Simulation summary

Formula & Space group & Case & Method & Workfunction [eV] \\
\hline
lanthanum aluminum germanide(112) & I4_1md, tetragonal & terminated by Ge over La & r²SCAN & 3.76 \\
NdCoGe3(101) & I4mm, tetragonal & terminated by Ge over Ge and Co & r²SCAN & 4.76 \\